Q: What does LDA give for B2 NiMn?
A: The N(E) within ~0.4 eV of EF is 0.687 states/eV per atom, the spin polarisation of the electronic states near the Fermi level is -46.49 % and the max. atomic spin moment ms is 3.734 μB.

Q: What does PBEsol give for Gd2CuO4 (space group I4/mmm)?
A: The N(E) within ~0.4 eV of EF is 0.174 states/eV per atom, the spin polarisation of the electronic states near the Fermi level is 33.62 % and the max. atomic spin moment ms is 6.844 μB.

Q: What does HSE06 give for a neutral Ti antisite on the Pd site in Ti3Ir2Pd (space group P4/mmm) (24-atom host supercell)?
A: The N(E) within ~0.4 eV of EF is 0.695 states/eV per atom.

Task: estimate the r2SCAN+SOC result for Mo on the W site in Nb2WTiSi4 (space group Pmm2) (substitution level 1/4).
Answer: N(E) within ~0.4 eV of EF 0.484 states/eV per atom

Q: What does r2SCAN+SOC give for Y substituting for Sr in Ba3Sr2Sb3 (space group P63/mcm) (1 in 12)?
A: The N(E) within ~0.4 eV of EF is 0.448 states/eV per atom.

Task: estimate the PBEsol result for Hf substituting for Ca in CaIrB (space group C2/m) (1 in 12).
Answer: N(E) within ~0.4 eV of EF 0.364 states/eV per atom

Task: estimate the N12 result for Cd substituting for Sb in a sheet of Cu2Sb2S5 (1 in 8) (remark: doubtful: the cells may differ in a second way, such as a distortion that only some of them made, so their differences needn't come from the stated change).
Answer: N(E) within ~0.4 eV of EF 0.571 states/eV per atom

Task: estimate the PBEsol result for CuO (space group P42/mmc).
Answer: N(E) within ~0.4 eV of EF 0.569 states/eV per atom

Task: estimate the r²SCAN result for Cd on the Zn site in Y4PtZn2Al (space group R-3m) (substitution level 1/8).
Answer: N(E) within ~0.4 eV of EF 0.516 states/eV per atom

Task: estimate the r2SCAN+rVV10 result for a neutral In interstitial in Ni3In7 (space group Im-3m) (40-atom host supercell).
Answer: N(E) within ~0.4 eV of EF 0.247 states/eV per atom

Task: estimate the r²SCAN result for a neutral Y vacancy (14-fold site) in Y3NbRu4 (space group P4/mmm) (32-atom cell).
Answer: N(E) within ~0.4 eV of EF 0.630 states/eV per atom

Q: What does LDA give for Si on the C site in MgHf2C (space group R3m) (substitution level 1/7)?
A: The N(E) within ~0.4 eV of EF is 0.639 states/eV per atom.

Task: estimate the HSE06 result for Lu4As2SbBi (space group P2/m).
Answer: N(E) within ~0.4 eV of EF 0.106 states/eV per atom

Task: estimate the r²SCAN result for Zr on the Ta site in TaTi3Si2Ge2 (space group Pmm2) (substitution level 1/4).
Answer: N(E) within ~0.4 eV of EF 0.518 states/eV per atom

Q: What does HSE06 give for a neutral Mo antisite on the Te site in TaMoS3Te (space group Imm2) (24-atom host supercell) (remark: doubtful: the cell, or its vacuum, may be too small for this result)?
A: The N(E) within ~0.4 eV of EF is 0.160 states/eV per atom.

Q: What does PBEsol give for Pb on the In site (12-fold site) in LaAuIn5 (space group P4/mmm) (substitution level 1/20)?
A: The N(E) within ~0.4 eV of EF is 0.454 states/eV per atom.

Task: estimate the PBEsol+SOC result for U3Ga5 (space group Cmmm).
Answer: N(E) within ~0.4 eV of EF 1.561 states/eV per atom

Task: estimate the HSE06 result for As on the In site in φ-AgIn2 (space group I4/mcm) (substitution level 1/16).
Answer: N(E) within ~0.4 eV of EF 0.322 states/eV per atom

Q: What does r²SCAN give for a neutral Bi antisite on the Ag site (site 2 of 2) in MgAg6Bi (space group P-6m2) (24-atom host supercell)?
A: The N(E) within ~0.4 eV of EF is 0.292 states/eV per atom.

Task: estimate the SCAN+rVV10 result for a neutral C interstitial in Mo6CoPt (space group P4/mmm) (32-atom cell).
Answer: N(E) within ~0.4 eV of EF 0.887 states/eV per atom

Q: What does LDA give for Sc2CrC2 (space group C2/m)?
A: The N(E) within ~0.4 eV of EF is 0.619 states/eV per atom.

Task: estimate the LDA result for Sr4Rh2Au2CN (space group I4/mmm).
Answer: N(E) within ~0.4 eV of EF 0.326 states/eV per atom

Task: estimate the r2SCAN+SOC result for Mo substituting for W (next to 7 Ta and 7 W) in Ta7W5 (space group Cmmm) (1 in 10).
Answer: N(E) within ~0.4 eV of EF 0.808 states/eV per atom

Task: estimate the HSE12s result for V2ZnN (space group R-3m).
Answer: N(E) within ~0.4 eV of EF 0.519 states/eV per atom